First-principles data

DFT-HSE06 gives the (101) face of tetragonal tungsten molybdenum silicide (WMo4Si3) in I4/mcm (10.9 Å thick layer) a theoretical Eg of 0.0 eV.
DFT-PBEsol predicts that triclinic lutetium scandium iridium oxide (Lu5ScIrO12) in P1 has a theoretical Eg of 0.3 eV.